Simulation summary

formula	system	functional	remark	result
Si3N4 (amorphous, with F and NH, rearranged)	one impact of a neutral 25 eV Ar atom, incident along the normal, on a line that passes 0.33 Å from H 1.0 Å below the top and 0.78 Å from N 1.8 Å below the top, slab at 0 K, depths below the host's highest atom, negative above it	r²SCAN molecular dynamics	the total energy wasn't well conserved; one trajectory, not a mean; a learned potential made the glass	slab kinetic energy at 37.5 fs 8.11 eV; slab kinetic energy at 49.7 fs 10.99 eV; slab kinetic energy at 82 fs 7.87 eV; slab kinetic energy at 161.3 fs 9.21 eV; slab kinetic energy at 227.8 fs 8.93 eV; slab kinetic energy at 271.7 fs 8.08 eV
Sb replacing Si at the Σ5 (310) symmetric tilt boundary about [001] in fluorite-structured NiSi2	one solute atom per 0.92 nm²	RPBE	not checked against measurements	segregation energy at the most stable site, relative to a substitutional site in bulk NiSi2 (negative = favorable segregation) -1.08 eV
gaseous AlHI2	name: hydridodiiodoaluminium	PBE0-D3(BJ)//ωB97X-D3(BJ)	not checked against measurements	vertical electron affinity 0.49 eV; electron affinity E(optimized neutral) − E(optimized anion) 1.45 eV; anion vertical detachment energy 2.33 eV
nitrogen-on-oxygen substitutional defect in amorphous indium-gallium-zinc oxide (In:Ga:Zn molar ratio of 4:1:1)	at an O site originally bonded to Ga at 2.07 Å, In at 2.18 Å, In at 2.19 Å, In at 2.20 Å	DD-PBE0	a learned potential made the glass; not checked against measurements, and a related check on crystals missed; one site in one model	trap depth Ec − Et (+/-) 0.79 eV; trap level Et − Ev (+/-) 2.17 eV